Computed values

Task: estimate the PBE0-D3(BJ) result for the gas-phase reaction TiCp(OMe)3 → TiCpH(OMe)2 + HCHO (remark: not checked against measurements).
Answer: reaction enthalpy at 298 K 217.2 kJ/mol and reaction entropy at 298 K and 1 bar 147 J/(mol K)

Q: What does r2SCAN+rVV10 give for the bcc W(110) / one sheet of graphene / bcc W(110) junction (stack given bottom to top, 8:11:8 coincidence cells, strain up to 2%, sequential in-plane rotations 11° then 11° of the close-packed rows relative to the layer below, sheet referenced to its zigzag rows) (remark: the same calculation in r2SCAN missed its lab check; an idealized interface; a layer is distorted or partly rebuilt)?
A: The work of adhesion (between the graphene and the upper W) is 1.39 J/m².

Q: What does LDA give for polar orthorhombic (Pca21) ZrO2 with Y on 12.5% of the cation sites and W on 6.25% of the cation sites (fully relaxed (zero stress), one Zr26Y4W2O64 SQS realization, single ferroelectric domain, Voigt axes 1 ∥ long lattice vector and 3 ∥ P counted from fluorite) (remark: not checked against measurements)?
A: The elastic constant C11 is 353 GPa, the elastic constant C22 is 360 GPa, the elastic constant C33 is 349 GPa, the elastic constant C23 is 124 GPa, the elastic constant C13 is 115 GPa and the elastic constant C12 is 143 GPa.

Task: estimate the HSE06 on r2SCAN geometries result for an H atom (neighbours Zn at 1.75 Å (which has 3 O), Zn at 1.82 Å (3 O); nearest O at 2.48 and 2.60 Å) at interstitial H (charge 0; as H on metal; nearest metals Zn at 1.7 Å, Zn at 1.8 Å, Ga at 3.1 Å, Zn at 3.4 Å and Ga at 3.6 Å) in underdense amorphous InGaZnO4 of density 5.53 g/cm³ (remark: a learned potential made the glass; the structure isn't a minimum in HSE06; this form is never the stable one in HSE06).
Answer: net s spin on the atom (in its PAW sphere) 0.178 electrons

Q: What does r2SCAN+rVV10 give for the pseudomorphic Rh_2ML/Ir(111) surface (remark: the program warned about an electronic state; the slab's magnetism may be an artefact; the added element's arrangement is assumed)?
A: The work function is 5.21 eV.

Q: What does harmonic transition-state theory on rev-vdW-DF2 give for the reaction Rh(CH3CH(CH2)CH3)Cl2* → Rh(CH3C(CH2)CH3)Cl2* + H* on Al/Rh-terminated RhAl(110) (remark: this method missed its lab check on barriers; the saddle is mainly another motion than the bond's breaking; further bonds break past the saddle)?
A: The log10 of the forward rate constant in s⁻¹ (200 °C) is 10.5, the log10 of the forward rate constant in s⁻¹ (300 °C) is 10.9, the log10 of the forward rate constant in s⁻¹ (400 °C) is 11.2 and the log10 of the backward rate constant in s⁻¹ (300 °C, per site at unit coverages) is 6.1.

Task: estimate the ωB97X-D3(BJ) result for gaseous AlH2(OSiMe3) (name: dihydrido(trimethylsiloxo)aluminium).
Answer: Hirshfeld charge on the Al atom 0.58 e, Hirshfeld charge on each lone H on the central Al -0.16 e and Hirshfeld charge on the trimethylsiloxo ligand -0.25 e

Q: What does LDA give for AlN in the wurtzite structure (biaxially strained (-3%) (0001) film, monodomain state) (remark: not checked against measurements)?
A: The elastic constant C11 is 453 GPa, the elastic constant C12 is 190 GPa, the elastic constant C13 is 118 GPa, the elastic constant C33 is 463 GPa and the elastic constant C44 is 101 GPa.

Task: estimate the r2SCAN+rVV10//rev-vdW-DF2 result for Ru(cyclo[CCHCHCHCHCH])(chd) adsorbed on Ru(0001) precovered with 2.5 CN per nm² (1.59 nm² cell, chd: 1,3-cyclohexadiene) (remark: the same calculation in rev-vdW-DF2 missed its lab check on clean surfaces).
Answer: formation energy (against Ru(s), CH4(g) and H2(g)) 10.75 eV and change in adsorption energy from the clean surface (positive if weaker) -0.67 eV

Task: estimate the HSE06 result for a •Si≡SiO2 dangling-bond center close to the interface between SiO2 and (110)-oriented Si0.75Ge0.25 biaxially strained to Si (1.4 Å into the amorphous SiO2 from interface 1, total charge 0, reaction: Si-H + H2O → Si-OH + H2) (remark: one path at one site in one model; the products have a lower arrangement; not checked against measurements).
Answer: reverse barrier 1.75 eV and reaction energy (final less initial state) -0.02 eV

Q: What does r2SCAN+rVV10 give for the band of the bend of OH bonded to Si (mixed with the Si-O stretch of OH bonded to Si; motion of the slab's own bonds; the higher in wavenumber of 2 such; one mode per cell) at the reacting site before the step O-H* + Si2Cl6 → O-Si(SiCl3)Cl2* + HCl (SiCl3 = trichlorosilyl) on amorphous SiO2 with 4.1 OH per nm² (1.5 nm² cell) (remark: one small patch, and a learned potential made the glass; less sure, as it couples to atoms that were held)?
A: The share of the named motion in the band is 61 %.

Task: estimate the r²SCAN result for 4H-SiC (P63mc) with N on 1.56% of the Si sites (7.6×10²⁰ cm⁻³) (periodic array of neutral dopants, site beside 4 C (quasi-cubic), at the undoped r2SCAN lattice, site symmetry m, no spin-orbit coupling) (remark: not checked against measurements; another form is close in energy, and other methods may prefer it; other states lie between the host-like edges).
Answer: theoretical change in the band gap on doping (between the host-like band edges) -0.078 eV

Q: What does transition-state theory on CCSD(T)//PBE0-D3(BJ) give for the gas-phase reaction GaCl2(OtBu) → GaCl2(OH) + Me2C=CH2 (remark: not checked against measurements)?
A: The log10 of the high-pressure rate constant in s⁻¹ (200 °C) is -11.7, the log10 of the high-pressure rate constant in s⁻¹ (300 °C) is -7.2 and the log10 of the high-pressure rate constant in s⁻¹ (400 °C) is -4.0.

Q: What does RPBE-D3//r2SCAN+rVV10 give for the β-Si3N4(0001) surface bearing 6.0 OH and 6.0 NH per nm², with adsorbed CHF3 (molecular adsorption, coverage 0.67 nm⁻²) (remark: not checked against measurements; the surface is metastable, as it has a lower form)?
A: The adsorption energy (negative if bound) is -0.21 eV.

Q: What does r2SCAN on r2SCAN+rVV10 geometries give for a surface Mo atom (bonded to 10 Mo, and to Sn of the adsorbate; level with the adsorbate-free surface's top heavy atom) beside reacted Sn(NMe2)4 (split into C4H12N2Sn (on Mo) and 2 × C2H6N (on Mo)) on bare Mo(110) (coverage 0.89 per nm²) (remark: other products may be lower)?
A: The Bader charge of Mo (ground state) is -0.02 e and the Bader charge of Mo (with the core hole, counting its charge) is -0.48 e.

Task: estimate the transition-state theory on rev-vdW-DF2//r2SCAN+rVV10 result for the reaction SiH3CH3(g) → SiH2CH3* + H* (dissociative adsorption) at the two atoms of one dimer (bare Ge and bare Ge) on clean strained Ge(001)-(2×1), ε∥ = +1.5% (in-plane supercell area 2.64 nm²) (remark: r2SCAN+rVV10 missed its lab check on barriers).
Answer: log10 of the rate of crossing the barrier in s⁻¹ (from the gas at 1 Torr, per free site, 300 °C) -0.9, log10 of the rate of crossing the barrier in s⁻¹ (from the gas at 1 Torr, per free site, 400 °C) -0.5, log10 of the rate of crossing the barrier in s⁻¹ (from the gas at 1 Torr, per free site, 500 °C) -0.1, log10 of the rate constant of crossing the barrier in s⁻¹ (from the adsorbed state, 300 °C) 6.7, log10 of the rate constant of crossing the barrier in s⁻¹ (from the adsorbed state, 400 °C) 7.5 and log10 of the rate constant of crossing the barrier in s⁻¹ (from the adsorbed state, 500 °C) 8.1

Task: estimate the PBEsol on rescaled r2SCAN geometries result for a substrate-free layer, 1.14 nm thick, parallel to the (100) plane of Rh (rhodium metal) in Fm-3m (6 atomic layers thick, top surface covered by an ordered fluorine overlayer at 6.9 atoms nm⁻², T = 300 K, current ∥ [011]) (remark: not checked against measurements).
Answer: ballistic conductance per width (Fermi level shifted by -0.2 eV) 21.1 G₀/nm, ballistic conductance per width (Fermi level shifted by -0.1 eV) 20.1 G₀/nm, ballistic conductance per width (Fermi level shifted by +0.1 eV) 18.1 G₀/nm and ballistic conductance per width (Fermi level shifted by +0.2 eV) 18.3 G₀/nm

Task: estimate the HSE06 result for an O atom (bonded to 2 Si at 1.62 to 1.65 Å with an angle of 139°; 3.3 Å from the defect's centre; 0.6 Å into the amorphous SiO2 from the Si/SiO2 interface at the channel's lower face) at a Si dangling bond (backed by three Si, a centre of the Pb family) (charge 0; spin moment 1 μB; 0.9 Å into the Si from the Si/SiO2 interface at the channel's lower face) in a stack of HfO2 on Si(110) with an interfacial SiO2 layer (remark: one small model of the interface).
Answer: intrinsic-atomic-orbital (IAO) charge of O (ground state) -0.89 e

Task: estimate the LAK on r2SCAN geometries result for an O atom (bonded to 3 Ga at 1.84 to 1.93 Å) in non-crystalline In-Ga oxide of metal composition In:Ga = 1:5 (melt-quench model no. 2, without defects) (remark: such values missed their lab check; a learned potential made the glass).
Answer: quadrupole coupling C_Q of ¹⁷O 5.64 MHz

Task: estimate the PBE0-D3(BJ)//ωB97X-D3(BJ) result for the gas-phase dissociative ionization e⁻ + Ni(CO)3(SMe2) → Ni(CO)2(SMe2) + CO⁺ + 2 e⁻ (remark: not checked against measurements).
Answer: thermochemical threshold energy at 0 K 15.10 eV

Task: estimate the detailed balance with unit sticking on RPBE//rev-vdW-DF2 result for SiH3I adsorbed on Si-terminated TiSi(210) (axes b < c < a) (remark: the same calculation in rev-vdW-DF2 missed its lab check on binding energies).
Answer: log10 of the desorption rate constant in s⁻¹ (200 °C) 9.2, log10 of the desorption rate constant in s⁻¹ (300 °C) 10.5 and log10 of the desorption rate constant in s⁻¹ (400 °C) 11.4

Task: estimate the scalar-relativistic r2SCAN result for an isolated pair of neutral Ga and Pb atoms (lowest electronic state found).
Answer: highest occupied orbital energy (0.35 Å apart) -3.26 eV, highest occupied orbital energy (0.4 Å apart) -4.25 eV, highest occupied orbital energy (0.45 Å apart) -2.89 eV, highest occupied orbital energy (0.5 Å apart) -1.61 eV, highest occupied orbital energy (0.6 Å apart) -2.20 eV and highest occupied orbital energy (0.7 Å apart) -2.01 eV

Task: estimate the r²SCAN result for an In atom (bonded to 6 O; 3.67 Å from the defect) at interstitial H (charge -1; as H on metal; nearest metals In at 2.0 Å, In at 2.0 Å, Zn at 2.4 Å, Zn at 2.8 Å and In at 3.6 Å) in amorphous InGaZnO_x (In/Ga/Zn molar ratio 5/1/3) (remark: such values missed their lab check, which had only other elements; a learned potential made the glass; usually not the lowest form at this charge).
Answer: quadrupole coupling C_Q of ¹¹⁵In -62 MHz and field-gradient asymmetry η 0.83

Q: What does LDA give for 2L MoS2 (R-type, AbA BcB → AbA CaC sliding) (in-plane lattice strained -1% along both axes, site letters run upward, cations lowercase and anions uppercase) (remark: not checked against measurements)?
A: The lattice constant (fixed at the lone layer's with this strain) is 3.089 Å, the change in the electrostatic potential step (vacuum above minus below) is 159.1 mV, the switchable 2D polarization (half the magnitude of the change in the vertical dipole per area) is 0.704 pC/m, the sliding barrier is 18.63 meV per unit cell, the sliding barrier per area is 2.255 meV/Å² and the peak interlayer shear stress is 649 MPa.